Task: estimate the DFT-PBEsol result for a neutral P vacancy in Al5PSb4 in I-4 (40-atom cell) (remark: doubtful: the cell's symmetry or starting geometry may have kept it from a lower structure).
Answer: calculated gap between filled and empty levels 0.000 eV

Q: What does r²SCAN+D3(BJ) give for triclinic ordered Sn0.25Ge0.5625Si0.1875 in P1, triclinic?
A: The calculated gap between filled and empty levels is 0.058 eV.

Q: What does vdW-DF3-opt2 give for Pt incorporated on the Ag sublattice (Pt(Ag)) (site 2 of 2) in orthorhombic Ag3PSe4 in Pmn21, orthorhombic (substituted fraction x = 1/12)?
A: The calculated gap between filled and empty levels is 0.000 eV.

Q: What does r²SCAN+D3(BJ)+SOC give for TiPdSi in Pnma?
A: The calculated gap between filled and empty levels is 0.000 eV.

Q: What does DFT-HSE06 give for Y substituting for Hf (site 3 of 3) in Hf5RuZn4 in P4/mmm (4% Y)?
A: The calculated gap between filled and empty levels is 0.000 eV.

Task: estimate the DFT-HSE06 result for Ge substituting for P in Mg2Si2PAs3 in C2 (1 in 4).
Answer: calculated gap between filled and empty levels 0.899 eV, net spin moment of the cell 1 μB and largest spin moment on one atom 0.286 μB

Task: estimate the DFT-HSE06 result for a neutral missing Cd atom (v(Cd)) (site 5 of 5) in trigonal Cd5ZnS5Te in P3m1, trigonal (36-atom host supercell).
Answer: calculated gap between filled and empty levels 0.000 eV

Task: estimate the DFT-HSE06 result for a neutral missing Zr atom (v(Zr)) in cubic ZrFeZn4 in F-43m, cubic (24-atom host supercell) (remark: doubtful: the moment doesn't fit the electron count, so bands are partly filled on this k-mesh).
Answer: calculated gap between filled and empty levels 0.000 eV, net spin moment of the cell 7.5 μB and largest spin moment on one atom 3.018 μB

Task: estimate the vdW-DF2 result for a neutral Cd interstitial in K2CdSn in Cmcm (32-atom cell).
Answer: calculated gap between filled and empty levels 0.120 eV

Q: What does DFT-PBEsol give for a neutral Ge vacancy (next to 2 Ge and 2 Si) in GeSi2 in P21/m (48-atom cell)?
A: The calculated gap between filled and empty levels is 0.000 eV.

Task: estimate the DFT-HSE06 result for Re substituting for Si in HfSiO4 in I41/amd (25% Re).
Answer: calculated gap between filled and empty levels 2.251 eV, net spin moment of the cell 3 μB and largest spin moment on one atom 1.410 μB

Q: What does GW (G0W0@HSE06) give for H substituting for O (site 3 of 4) in CaAl2O4 in P21/m (6.25% H) (remark: doubtful)?
A: The calculated gap between filled and empty levels is 2.435 eV.

Task: estimate the DFT-HSE06 result for W substituting for Sc in ScRhZn4 in F-43m (1 in 4) (remark: doubtful: the moment doesn't fit the electron count, so bands are partly filled on this k-mesh).
Answer: calculated gap between filled and empty levels 0.000 eV, net spin moment of the cell 3.5 μB and largest spin moment on one atom 2.057 μB

Q: What does DFT-PBEsol give for In substituting for Mg in CsRbMg2Bi2 in P4mm (1 in 8)?
A: The calculated gap between filled and empty levels is 0.000 eV.

Task: estimate the DFT-HSE06 result for Li incorporated on the Mo sublattice (Li(Mo)) in 2H-molybdenum ditelluride (substituted fraction x = 1/8).
Answer: calculated gap between filled and empty levels 0.000 eV and largest spin moment on one atom 0.324 μB

Q: What does HSE03 give for Nb incorporated on the vanadium sublattice (Nb(V)) (site 1 of 4) in triclinic V2O3F3 in P1, triclinic (substituted fraction x = 1/12)?
A: The calculated gap between filled and empty levels is 2.752 eV, the net spin moment of the cell is 6 μB and the largest spin moment on one atom is 0.793 μB.

Task: estimate the DFT-PBEsol result for Bi incorporated on the vanadium sublattice (Bi(V)) in monoclinic HfVO4 in C2/m, monoclinic (substituted fraction x = 1/6).
Answer: calculated gap between filled and empty levels 0.000 eV

Q: What does DFT (LDA) give for P incorporated on the S sublattice (P(S)) (site 2 of 3) in hexagonal La3AgSnS7 in P63, hexagonal (substituted fraction x = 1/14)?
A: The calculated gap between filled and empty levels is 0.060 eV.

Task: estimate the GW (G0W0@r²SCAN) result for a neutral H interstitial in CsScHgF6 in P312 (27-atom cell).
Answer: calculated gap between filled and empty levels 3.406 eV

Task: estimate the HSE06+D3 result for S incorporated on the I sublattice (S(I)) in tetragonal H4NI (substituted fraction x = 1/8).
Answer: calculated gap between filled and empty levels 2.310 eV, net spin moment of the cell 1 μB and largest spin moment on one atom 0.498 μB

Task: estimate the HSEsol result for Pb substituting for In (site 3 of 4) in In4Al3As2Sb5 in Cm (1 in 12).
Answer: calculated gap between filled and empty levels 0.000 eV

Q: What does DFT-HSE06 give for Sb substituting for Sn (site 1 of 2) in HfSn2Pt2S10 in P3m1 (1 in 6)?
A: The calculated gap between filled and empty levels is 0.000 eV.

Task: estimate the DFT-PBEsol result for Te substituting for Si in beta-MoSi2 in P6222 (1 in 18).
Answer: calculated gap between filled and empty levels 0.000 eV

Task: estimate the DFT (LDA) result for C incorporated on the N sublattice (C(N)) (site 6 of 8) in rhombohedral Ga2AlB5N8 in R3m, rhombohedral (12.5% C substitution).
Answer: calculated gap between filled and empty levels 0.000 eV

Q: What does rev-vdW-DF2 give for Ge incorporated on the P sublattice (Ge(P)) (next to 4 Ga) in orthorhombic Ga5AlP4Sb2 in Pmm2, orthorhombic (substituted fraction x = 1/8)?
A: The calculated gap between filled and empty levels is 0.000 eV.

Task: estimate the r²SCAN+rVV10 result for Se incorporated on the Te sublattice (Se(Te)) (next to 4 Zn) in trigonal HgZn2S2Te in P3m1, trigonal (substituted fraction x = 1/8).
Answer: calculated gap between filled and empty levels 0.000 eV

Q: What does DFT-HSE06 give for Ir incorporated on the Pd sublattice (Ir(Pd)) in pyrite-type palladium pernitride in Pa-3, cubic (substituted fraction x = 1/16)?
A: The calculated gap between filled and empty levels is 0.000 eV.

Q: What does WC give for Zn substituting for Cu in Ba2CuBiO6 in I4/mmm (1 in 4)?
A: The calculated gap between filled and empty levels is 0.000 eV.

Q: What does DD-r²SCANH give for Fe incorporated on the Pb sublattice (Fe(Pb)) (3-fold site) in red lead (Pb3O4) (substituted fraction x = 1/12)?
A: The calculated gap between filled and empty levels is 1.902 eV, the net spin moment of the cell is 4 μB and the largest spin moment on one atom is 3.644 μB.

Q: What does DFT-PBEsol give for Te substituting for P (next to 4 In) in In2Ga5P3Sb4 in Cm (1 in 9)?
A: The calculated gap between filled and empty levels is 0.000 eV.

Q: What does DFT-r2SCAN give for a neutral Cu interstitial in InGa6Sb7 in R3m (42-atom cell)?
A: The calculated gap between filled and empty levels is 0.000 eV.

Q: What does DFT-HSE06 give for Zn incorporated on the Ga sublattice (Zn(Ga)) in chalcopyrite copper gallium sulfide in I-42d, tetragonal (substituted fraction x = 1/8)?
A: The calculated gap between filled and empty levels is 0.000 eV.